formula, system, theory, "Si–O distance for the bond formed in the reaction, in the product [Å]"
α-cristobalite SiO2(101) surface with a single-silanol density of 4.9 nm⁻², "reaction O-H* + O-SiCl3* → (O)2SiCl2* + HCl (later ligand exchange; following O-H* + SiCl4 → O-SiCl3* + HCl; the grafted Si is bonded to one O of the surface), 1.63 nm² cell", r2SCAN+rVV10, 1.62